Computed values

1. C dangling bond (three Si back bonds) near the interface of SiO2 with the polar faces of 4H-SiC, 0.8 Å into the 4H-SiC from interface 2, the C face, (000-1), of 4H-SiC against SiO2, total charge 0, reaction: C-H + H′2 → C-H′ + HH′: HISS (remark: one path at one site in one model; the same calculation in HSE06 missed its lab check) energy of the initial state relative to the neutral passivated site alone and H2 in the gas 0.08 eV, energy of the transition state relative to the neutral passivated site alone and H2 in the gas 3.91 eV, energy of the final state relative to the neutral passivated site alone and H2 in the gas 0.08 eV
2. N dangling bond (backed by two Si and one Ga) near the interface of Si3N4 on the polar faces of Al0.25Ga0.75N, 1.1 Å into the amorphous Si3N4 from interface 1, the metal face, (0001), of Al0.25Ga0.75N against Si3N4, total charge 0, reaction: N-H + H′2 → N-H′ + HH′: DFT-r2SCAN (remark: one path at one site in one model; an end point may not be fully relaxed; the path dips below its start; not checked against measurements) energy of the initial state relative to the neutral passivated site alone and H2 in the gas 1.94 eV
3. O dangling bond (backed by three Hf) near the interface of amorphous HfO2 on monolayer WS2, 1.4 Å into the amorphous HfO2 from interface 2, total charge 0, reaction: O-H + H′2 → O-H′ + HH′: HSE06+D3(BJ) (remark: one path at one site in one model; not checked against measurements) energy of the initial state relative to the neutral passivated site alone and H2 in the gas 0.22 eV, energy of the transition state relative to the neutral passivated site alone and H2 in the gas 1.23 eV, energy of the final state relative to the neutral passivated site alone and H2 in the gas 0.22 eV
4. SiO2 on Si(001), Si dangling bond (backed by three Si, a model of the Pb1 centre) near the interface, 0.6 Å into the Si from interface 2, total charge 0, reaction: Si-H + H′2 → Si-H′ + HH′: r²SCAN+rVV10 (remark: one path at one site in one model; the same calculation in HSE06 missed its lab check) energy of the initial state relative to the neutral passivated site alone and H2 in the gas 0.25 eV, energy of the transition state relative to the neutral passivated site alone and H2 in the gas 2.75 eV, energy of the final state relative to the neutral passivated site alone and H2 in the gas 0.06 eV
5. near-interface Si dangling bond (back bonds: 2 N, 1 O) in Si4O5N2 on Si(001), 1.9 Å into the amorphous Si4O5N2 from interface 1, total charge 0, reaction: Si-H + H′2 → Si-H′ + HH′: DFT-HSE06 (remark: one path at one site in one model; not checked against measurements) energy of the initial state relative to the neutral passivated site alone and H2 in the gas 0.03 eV, energy of the transition state relative to the neutral passivated site alone and H2 in the gas 2.79 eV, energy of the final state relative to the neutral passivated site alone and H2 in the gas 0.01 eV
6. interfacial Si dangling bond with two Si and one O neighbours at SiO2 on Si0.75Ge0.25(001) coherently strained to Si, 0.7 Å into the Si0.75Ge0.25 from interface 2, total charge 0, reaction: Si-H + H′2 → Si-H′ + HH′: HISS (remark: one path at one site in one model; the same calculation in HSE06 missed its lab check) energy of the initial state relative to the neutral passivated site alone and H2 in the gas 0.73 eV, energy of the transition state relative to the neutral passivated site alone and H2 in the gas 2.39 eV
7. an N dangling bond (backed by three Ga) near the interface of SiO2 on the polar faces of GaN, 1.0 Å into the GaN from interface 2, the N face, (000-1), of GaN against SiO2, total charge 0, reaction: among the atoms of N-H + H′2, a step that breaks H-H and forms N-H and Si-H: DFT-r2SCAN (remark: one path at one site in one model; not checked against measurements) energy of the initial state relative to the neutral passivated site alone and H2 in the gas 1.37 eV, energy of the final state relative to the neutral passivated site alone and H2 in the gas 1.52 eV
8. Ga3≡N• dangling bond near the Si3N4/polar GaN interfaces, 0.8 Å into the GaN from interface 2, the N face, (000-1), of GaN against Si3N4, total charge 0, reaction: N-H + H′2 → N-H′ + HH′: DFT-r2SCAN (remark: one path at one site in one model; not checked against measurements) energy of the initial state relative to the neutral passivated site alone and H2 in the gas 0.13 eV, energy of the final state relative to the neutral passivated site alone and H2 in the gas 0.13 eV